Au1 F12 Sb2 in P-1 / HSE06+D3(BJ) (remark: doubtful: a missing or small moment may come from starting with too little spin, or none) / average DOS within approximately ±0.4 eV of the Fermi level 0.168 states/eV per atom
barium lanthanum tantalum oxide Ba$_{2}$LaTaO$_{6}$ in R-3, lutetium substituting for barium, 1 of 8 replaced / vdW-DF-cx (remark: doubtful: it includes the strain energy of another functional's geometry) / energy of substitution 1.78 eV